Simulation summary

* In₂La₃Zn (space group P4/mmm, tetragonal), (110) face, slab thickness = 10.6 Å: WC E_surf 0.95 J/m^2
* SrH4N2 (space group I41/amd), (110) surface, 5.8 Å film: DFT (LDA) conduction band minimum below the vacuum level 1.70 eV